Crystal & Symmetry & Method & Remark & Total energy with respect to the Pmm2 configuration with 46% unlike-atom pairs [meV atom⁻¹] \\
\hline
Pb$_{3}$SnSeTe$_{2}$S & Fmm2 & r2SCAN50 & doubtful: it includes the strain energy of another functional's geometry & -19.97 \\